Computed values

compound & case & functional & remark & result \\
\hline
one Bi atom on free-standing monolayer 1H-MoSe2 with one Mo vacancy & - & r2SCAN+rVV10 & not checked against measurements; a trap on the path costs more to leave; assumes that the spin changes freely; leaving the opening costs more & ΔE‡ for passage through the sheet, relative to the landing site 1.29 eV \\
PH$_3$(ads) on bare β-phase Mo$_2$N(001) & coverage 0.69 per nm², intact & rev-vdW-DF2 & the surface is metastable, as it has a lower form; at best metastable, as a reacted form is lower in r2SCAN+rVV10 & minimum P-Mo distance between adsorbate P and surface Mo 2.48 Å \\
In-doped Al(111) (one substitutional In in the topmost layer) & - & RPBE on rescaled rev-vdW-DF2 geometries & the same calculation in rev-vdW-DF2 missed its lab check on pure metals & substitutional incorporation energy (In source: gaseous InH$_3$ minus 3/2 H$_2$, Al sink: crystalline Al) -1.76 eV; segregation energy ΔE$_{seg}$ referenced to a like site 4.7 Å beneath the surface (negative values favour this site) -0.85 eV \\
methylated silica glass (SiCOH) with equal numbers of methyl groups and Si atoms (simulation cell Si$_{22}$C$_{22}$O$_{33}$H$_{66}$) & reaction Si-O + NH3 → Si-NH2 + H-O of one molecule with one Si-O bond, at the bond with the lowest transition state found & rev-vdW-DF2 on r2SCAN+rVV10 geometries & barely checked against measurements; the glass is a bond-switching model; probably about 0.2 eV too low, to judge by coupled cluster on molecules & transition-state energy above the molecule's lowest state beside the bond 1.01 eV \\
CaHfO$_3$ crystallized in a perovskite lattice & (001) film at +1% biaxial strain, space group P21/m & r2SCAN+rVV10 & not checked against measurements & average Ca bond length 2.458 Å; shortest nearest-neighbour bond length at Ca sites 2.332 Å; effective number of neighbours coordinating calcium 6.4; maximum calcium offset with respect to its site in the ideal structure 0.30 Å; average Hf bond length 2.086 Å; shortest nearest-neighbour bond length at Hf sites 2.068 Å \\
baddeleyite (ZrO$_2$) & (C$_{O}$ + H$_{i}$) complex, charge -1, at a 4-fold site of O, C1 symmetry & r²SCAN & the structure may be metastable in r2SCAN & length of the defect's C-H bond 1.100 Å; net μ$_{spin}$ 0 Bohr magnetons \\
gas-phase reaction SrCp2 → SrCp + Cp & - & CCSD(T)//PBE0-D3(BJ) & not checked against measurements & bond dissociation enthalpy (BDE) at 298 K 377.9 kJ/mol \\
aqueous species Co(C$_4$H$_{13}$N$_3$)(H$_2$O)$_3$²⁺ & octahedral, quartet, ligand bound by 3 amine N; ligand, in any protonation state: diethylenetriamine & ωB97M-V/SMD//B3LYP-D4 with 12 explicit outer waters & - & net IAO charge on the outer-sphere waters 0.33 e \\
W on Ru's site in amorphous Ru50Ta50 & mean over sites & PBEsol on r2SCAN geometries & the same calculation in r2SCAN missed its lab check; a learned potential made the glass; some hops don't start from their lowest state; only 2 sites gave a value; sites were chosen for an easy hop of the host's atom & vacancy-assisted diffusion activation energy measured from the Ru self-diffusion value (difference of migration barriers, less the binding to the vacancy) -0.02 eV \\
Hf$_{0.5}$Zr$_{0.5}$O$_2$ (tetragonal, P42/nmc, (100) orientation) between the Si-terminated (001) faces of two CoSi$_2$ electrodes shorted together & 8 cation planes thick, ordered alloy, clamped to the polar phase's lattice, pseudocubic indices, fourfold axis in the plane along the polar phase's long axis, fluorite-type CoSi2 strained to fit the film, abrupt single-domain model, at the narrower of its two interfaces & r2SCAN+rVV10 & not checked against measurements; the electrode is strained by up to 5.1%; the film didn't stay uniform, so its phase and any polarization are only the starting ones; the film reconstructed here & distance along the interface normal from the film's last cations to the 1st electrode layer 2.47 Å; out-of-plane buckling of the electrode's atomic layer adjacent to the film 0.12 Å; total Bader charge in the interface-side half of the electrode slab 2.74 e/nm²; average Bader charge of the film's outermost O atoms -1.49 e; maximum O–cation rumpling at the film's termination (positive for O outward) 0.85 Å \\
vacancy-compensated La-doped Pca2₁ ZrO$_2$, La on 12.5% of cation sites and vacancies on 3.12% of O sites & (001) film at 0% biaxial strain, one quasi-random Zr28La4O62 cell & r2SCAN+rVV10 & not checked against measurements; the polar phase is strongly distorted & calculated band-gap energy (counting any defect levels) 4.05 eV \\
dissociation of adsorbed SiClF into adsorbed SiF and Cl on Si/Ti-terminated C54 TiSi$_2$(131) (a < b < c setting) & - & RPBE//rev-vdW-DF2 & no saddle was found on the path & maximum energy along the proposed reaction path, relative to the adsorbed reactant 0.01 eV \\